Crystal  Space group  Theory  Remark  Result
Zn₂NiIr₂Zr₃Mg  Amm2  SevenNet-0 (machine-learned potential)  doubtful: it relaxed to a cell whose proportions differ from the given one's by over 8%  GH 22.04 GPa; E_VRH 62.45 GPa; Poisson's ratio (Voigt–Reuss–Hill average) 0.417; polycrystalline P-wave velocity 4.085 km/s; speed of sound (shear waves, polycrystal) 1.542 km/s; Debye temperature ΘD from the average sound velocity 201.2 K
PtAl₂SrO₆  R3̄  MACE-MPA-0 (machine-learned potential)  -  GH 51.16 GPa; E_VRH 133.3 GPa; elastic stiffness constant C11 277.8 GPa; elastic stiffness constant C12 102.7 GPa; elastic stiffness constant C13 43.80 GPa; elastic stiffness constant C33 148.9 GPa
rock-salt RbH  -  GGA-PBEsol  -  GH 9.12 GPa; E_VRH 21.99 GPa; elastic stiffness constant C11 28.17 GPa; elastic stiffness constant C12 4.58 GPa; elastic stiffness constant C44 7.67 GPa
Ga₂AgAu₂La  P3̄m1  PET-OMat-S (machine-learned potential)  -  GH 27.31 GPa; E_VRH 73.77 GPa; elastic stiffness constant C11 138.8 GPa; elastic stiffness constant C12 78.51 GPa; elastic stiffness constant C13 58.53 GPa; elastic stiffness constant C33 94.54 GPa
MgAg₂I₄  Cmmm  GGA-PBEsol  -  GH 8.47 GPa; E_VRH 23.27 GPa; Poisson's ratio (Voigt–Reuss–Hill average) 0.374; polycrystalline P-wave velocity 2.696 km/s; speed of sound (shear waves, polycrystal) 1.208 km/s
GaAsO₄  P2₁/c  SevenNet-l3i5 (machine-learned potential)  -  GH 104.1 GPa; E_VRH 262.4 GPa; Poisson's ratio (Voigt–Reuss–Hill average) 0.260; polycrystalline P-wave velocity 7.454 km/s; speed of sound (shear waves, polycrystal) 4.245 km/s; Debye temperature ΘD from the average sound velocity 652.2 K
CrMg₃O₆  R3  MACE-MPA-0 (machine-learned potential)  -  GH 46.73 GPa; E_VRH 124.3 GPa; elastic stiffness constant C11 201.0 GPa; elastic stiffness constant C12 100.0 GPa; elastic stiffness constant C13 73.68 GPa; elastic stiffness constant C33 201.9 GPa
Pt₇W  I4/mmm  GFN1-xTB (tight binding)  -  GH 17.48 GPa; E_VRH 50.85 GPa; elastic stiffness constant C11 216.8 GPa; elastic stiffness constant C12 180.5 GPa; elastic stiffness constant C13 164.8 GPa; elastic stiffness constant C33 226.8 GPa